First-principles data

Within HSE06 on r2SCAN geometries, an O atom (bonded to 1 Ga and 2 Zn; to 2 Ga and 2 Zn without the defect; 2.06 Å from the defect) at an O vacancy holding one H (charge +1; as H on metal; the missing O was bonded to 1 Ga and 3 Zn; nearest metals Ga at 1.8 Å, Zn at 2.3 Å, Zn at 2.4 Å, Zn at 2.5 Å and Zn at 3.6 Å) in amorphous gallium zinc oxide with an atomic Ga:Zn ratio of 1:2 (remark: such values missed their lab check; a learned potential made the glass) is found to have a C_Q (e²qQ/h) of ¹⁷O of 5.47 MHz.